ordered Ga<sub>0.875</sub>Al<sub>0.125</sub>As (F-43m, #216), point defect S<sub>As</sub>, an ordered alloy, on the 16e site with 1 Al + 3 Ga neighbours at a mean 2.45 Å by HSE06 + a hydrogenic model with r2SCAN's band mass (remark: spin-orbit coupling matters here, and is left out; this method missed its lab check) => (+/0) CTL above the VBM 1.48 eV, (+/0) CTL below the CBM 0.00 eV
diamond-cubic Ge (Fd-3m), C on Ge's site next to C on Ge's site, net spin 0 μB at charge -2 and 1 μB at charge -3, in a metastable form at charge -2 by DFT (r2SCAN) (remark: the pair isn't bound at some charges; this method missed its lab check) => (2-/3-) CTL above the VBM 0.45 eV, (2-/3-) CTL below the CBM 0.00 eV
bromellite (BeO), point defect V<sub>Be</sub>, net spin 1 μB at charge -1 and 0 μB at charge -2 by DD-r2SCAN => (-/2-) CTL above the VBM 3.58 eV, (-/2-) CTL below the CBM 8.14 eV
4H-SiC (P6<sub>3</sub>mc, #186), V<sub>Si</sub>–B<sub>C</sub> pair, on the hexagonal site of C and the quasi-cubic site of Si, net spin 1 μB at charge -2 and 0 μB at charge -3 by hybrid DFT (HSE06) (remark: the same atoms are lower as another defect) => (2-/3-) CTL above the VBM 2.64 eV, (2-/3-) CTL below the CBM 0.50 eV
hexagonal La2O3 (P-3m1), Hf on La's site next to a vacancy of La, in its lowest form at each charge by hybrid DFT (HSE06) (remark: not checked against measurements) => (2-/3-) CTL above the VBM 5.07 eV
GaP, point defect Os<sub>Ga</sub>, net spin 2 μB at charge -1 and 3 μB at charge -2 by hybrid DFT (HSE06) (remark: the spin is unsure) => (-/2-) CTL above the VBM 1.97 eV, (-/2-) CTL below the CBM 0.29 eV
zincblende ZnS (F-43m, #216), point defect Cu<sub>Zn</sub> by hybrid DFT (HSE06) (remark: less sure for a partly filled d or f shell; the host's gap may be too narrow; this method missed its lab check) => (0/-) CTL above the VBM 1.08 eV, (0/-) CTL below the CBM 2.30 eV; vs experiment: ZnS (zinc blende, F-43m): defect level above the valence band 1.2 eV (for Cu, acceptor)
GaAs, H<sub>i</sub>–O<sub>As</sub> pair, net spin 0 μB at charge +2 and 1 μB at charge +1 by hybrid DFT (HSE06) (remark: one charge is never the lowest (negative U)) => (2+/+) CTL above the VBM 0.57 eV, (2+/+) CTL below the CBM 0.78 eV
Zn<sub>2</sub>SnO<sub>4</sub> (P4<sub>1</sub>22, #91), point defect K<sub>Sn</sub> by DD-RSH-CAM (remark: the host's gap may be too wide) => (2-/3-) CTL above the VBM 3.53 eV, (2-/3-) CTL below the CBM 1.25 eV
Si<sub>2</sub>CN<sub>4</sub> (Aea2, #41), point defect Mg<sub>C</sub> by r2SCAN with HSE06 band edges (remark: an unsure finite-size correction; the host's gap may be too narrow) => (3+/2+) CTL above the VBM 1.60 eV, (3+/2+) CTL below the CBM 4.17 eV
β-Si3N4 (P63/m), Tc on Si's site, net spin 2 μB at charge +1 and 1 μB at charge 0 by hybrid DFT (HSE06) => (+/0) CTL above the VBM 1.67 eV, (+/0) CTL below the CBM 4.09 eV
ZrSiO4 (I41/amd), Ru on Zr's site by r2SCAN with HSE06 band edges (remark: less sure for a partly filled d or f shell; the host's gap may be too narrow) => (2+/+) CTL above the VBM 0.74 eV, (2+/+) CTL below the CBM 5.71 eV, (+/0) CTL above the VBM 1.79 eV, (+/0) CTL below the CBM 4.66 eV, (0/-) CTL above the VBM 2.92 eV, (0/-) CTL below the CBM 3.52 eV
an extra Mg atom in amorphous SiOCN with 11% H, mean over cells' lowest sites by PBEsol on r2SCAN geometries (remark: not checked against measurements; the glass is a bond-switching model) => (2+/0) CTL above the VBM 1.78 eV
c-BN, point defect Ta<sub>i</sub> by DD-RSH-CAM (remark: a lower state may be missing; spin-orbit coupling matters here, and is left out; less sure for a partly filled d or f shell; an unsure finite-size correction; the guest may have taken a host atom's site; this method missed its lab check) => (5+/3+) CTL above the VBM 0.95 eV, (5+/3+) CTL below the CBM 5.59 eV
CdTe, point defect Ag<sub>Cd</sub>, net spin 1 μB at charge 0 and 0 μB at charge -1 by hybrid DFT (HSE06) => (0/-) CTL above the VBM 0.16 eV, (0/-) CTL below the CBM 1.36 eV; vs experiment: CdTe (F-43m): defect level above the valence band 107.5 meV (for Ag, acceptor, substitutional on Cd site, photoluminescence), defect level above the valence band 108 meV (for Ag, acceptor)
ordered Hf<sub>0.5</sub>Zr<sub>0.5</sub>O<sub>2</sub> (Pc, #7), W<sub>Hf</sub>–Si<sub>Hf</sub> pair, an ordered alloy, in its lowest form at each charge by DFT (r2SCAN) (remark: not checked against measurements) => (+/0) CTL above the VBM 3.17 eV, shift per unit pressure of the (+1/0) defect level measured from the valence band edge, E<sub>T</sub> − E<sub>V</sub> 14 meV/GPa, ∂(E<sub>CBM</sub> − ε(+1/0))/∂P -1 meV/GPa
β-Ga<sub>2</sub>O<sub>3</sub> (C2/m, #12), H<sub>i</sub>–Zr<sub>Ga</sub> pair, in its lowest form at each charge by DD-r2SCAN (remark: the pair may not be bound; not checked against measurements) => (2+/0) CTL above the VBM 4.53 eV, shift per unit pressure of the (+2/0) defect level measured from the valence band edge, E<sub>T</sub> − E<sub>V</sub> 2 meV/GPa, ∂(E<sub>CBM</sub> − ε(+2/0))/∂P 42 meV/GPa
wurtzite InN (P63mc), Re on In's site by HSE06 + a hydrogenic model with r2SCAN's band mass (remark: an unsure finite-size correction; spin-orbit coupling matters here, and is left out; less sure for a partly filled d or f shell; this method missed its lab check) => (+/0) CTL above the VBM 0.68 eV, (+/0) CTL below the CBM 0.00 eV
ordered ZnSe<sub>0.25</sub>S<sub>0.75</sub> (P-43m, #215), point defect B<sub>Se</sub>, an ordered alloy by r2SCAN with HSE06 band edges (remark: a charge may not be stable; an unsure finite-size correction; the host's gap may be too narrow) => (5+/3+) CTL above the VBM 0.05 eV, (5+/3+) CTL below the CBM 2.99 eV
AlN, point defect P<sub>Al</sub>, net spin 1 μB at charge +1 and 0 μB at charge 0, in a metastable form at charge 0 by DFT (r2SCAN) (remark: one charge is never the lowest (negative U); this method missed its lab check) => (+/0) CTL above the VBM 2.99 eV, (+/0) CTL below the CBM 1.92 eV
alpha-Al2O3 (R-3c), C on O's site next to a vacancy of O, net spin 0 μB at charge 0 and 1 μB at charge -1 by HISS (remark: this method missed its lab check) => (0/-) CTL above the VBM 5.69 eV, (0/-) CTL below the CBM 3.75 eV
ordered AlSb<sub>0.75</sub>As<sub>0.25</sub> (P-43m, #215), point defect Ta<sub>i</sub>, an ordered alloy by hybrid DFT (HSE06) (remark: a lower state may be missing; spin-orbit coupling matters here, and is left out; less sure for a partly filled d or f shell; this method missed its lab check) => (2+/+) CTL above the VBM 0.81 eV, (2+/+) CTL below the CBM 0.62 eV, (+/0) CTL above the VBM 1.20 eV, (+/0) CTL below the CBM 0.22 eV
B<sub>4</sub>C (Cm, #8), point defect Te<sub>C</sub>, on the 2a site with 6 B neighbours at a mean 1.74 Å by DD-RSH-CAM => (2+/0) CTL above the VBM 2.21 eV, (2+/0) CTL below the CBM 1.80 eV, (0/2-) CTL above the VBM 2.86 eV, (0/2-) CTL below the CBM 1.15 eV
single interstitial Rh atom in a-GeSe, mean over cells' lowest sites by PBEsol on r2SCAN geometries (remark: not checked against measurements; a learned potential made the glass) => (3+/+) CTL above the VBM 0.01 eV
adsorbed F atom on an isolated WS<sub>2</sub> monolayer (2H polytype) with both in-plane lattice constants expanded by 4% by r2SCAN+rVV10 (remark: such values missed their lab check) => (+/0) CTL above the VBM 0.24 eV, (+/0) CTL below the CBM 0.77 eV, (+1/0) transition level referenced to vacuum -5.45 eV, (0/-) CTL above the VBM 0.77 eV, (0/-) CTL below the CBM 0.25 eV, (0/-1) transition level referenced to vacuum -4.92 eV
luzonite Ga<sub>0.75</sub>Al<sub>0.25</sub>As, point defect Ge<sub>Al</sub>, an ordered alloy by HSE06 + a hydrogenic model with r2SCAN's band mass (remark: this method missed its lab check) => (+/0) CTL above the VBM 1.67 eV, (+/0) CTL below the CBM 0.00 eV
ordered AlSb<sub>0.5</sub>As<sub>0.5</sub> (P-4m2, #115), point defect O<sub>i</sub>, an ordered alloy by G0W0@r2SCAN + r2SCAN+rVV10 relaxation energies (remark: not converged with the cell's size; a lower state may be missing; spin-orbit coupling matters here, and is left out; a charge may not be stable; a doubtful quasiparticle; not checked against measurements) => (+/0) CTL above the VBM 0.09 eV
GaN, Zn<sub>Ga</sub>–Cd<sub>Ga</sub> pair, net spin 1 μB at charge -1 and 0 μB at charge -2, in a metastable form at charge -2 by HISS (remark: the pair isn't bound at some charges; this method missed its lab check) => (-/2-) CTL above the VBM 1.58 eV, (-/2-) CTL below the CBM 2.48 eV
ordered In<sub>0.5</sub>Al<sub>0.5</sub>P (P-4m2, #115), point defect Nb<sub>In</sub> by r2SCAN with HSE06 band edges (remark: less sure for a partly filled d or f shell) => (+/0) CTL above the VBM 0.95 eV, (+/0) CTL below the CBM 1.32 eV
rutile TiO2 (P42/mnm), Y on Ti's site, net spin 1 μB at charge 0 and 0 μB at charge -1 by HISS (remark: depends on the cell's size; the host itself traps this carrier about as well; this method missed its lab check) => (0/-) CTL above the VBM 0.80 eV, (0/-) CTL below the CBM 3.35 eV
ZnSe, point defect Er<sub>Zn</sub> by r2SCAN with HSE06 band edges + a hydrogenic model with r2SCAN's band mass (remark: the host's gap may be too narrow; this method missed its lab check; 4f levels left out) => (+/0) CTL above the VBM 2.40 eV, (+/0) CTL below the CBM 0.02 eV
a-SiOₓ with x = 1.75 and one extra In atom, mean over cells' lowest sites by DD-PBE0 on r2SCAN geometries (remark: not checked against measurements; the glass is a bond-switching model; a charge between them is left out, as it didn't stay on the guest) => (3+/+) CTL above the VBM 1.88 eV